r2SCAN-D4/SMD//B3LYP-D4 predicts that the aqueous oxidation of the Ge-Sn bond of GeH2(OH)-SnH3 (a cluster model of GeSn) by peracetic acid (3 further explicit waters, etchant at 1 mol/L, one-step oxidation) (remark: this method missed its lab check; the change with temperature is unreliable; another saddle is lower in this method) has a lg(k/s⁻¹) per bond from Eyring theory at 80 °C and c(etchant) = 1 mol/L of -1.3. PBE0-D3(BJ)/SMD//B3LYP-D4 predicts that the aqueous Si(OH)3-Ge(GeH3)3 + OH⁻ reaction (Si–Ge cleavage, SiGe cluster model) (associative pathway, 3 additional explicit waters, etchant concentration 1 mol/L) (remark: this method missed its lab check; the change with temperature is unreliable; ωB97M-V's barriers for Ge and SiGe are far above those from measured etch rates) has a lg(k/s⁻¹) per bond from Eyring theory at 80 °C and c(etchant) = 1 mol/L of 3.9. r2SCAN-D4/SMD//B3LYP-D4 predicts that NH3-facilitated water attack on cluster-modeled SiGe (Ge(SiH3)3-SiH3) with Ge-Si bond rupture in an aqueous medium (adduct-free direct pathway, 1 M etchant, 3 added explicit waters) (remark: this method missed its lab check; the change with temperature is unreliable; ωB97M-V's barriers for Ge and SiGe are far above those from measured etch rates) has a lg(k/s⁻¹) per bond from Eyring theory at 80 °C and c(etchant) = 1 mol/L of -14.3. ωB97M-V/C-PCM//B3LYP-D4 gives the cleavage of the Si–O bond of Si(OH)3-OH by F⁻ in water (associative pathway, 2 additional explicit waters, etchant concentration 1 mol/L) (remark: this method missed its lab check; the change with temperature is unreliable) a lg(k/s⁻¹) per bond from Eyring theory at 80 °C and c(etchant) = 1 mol/L of 3.2.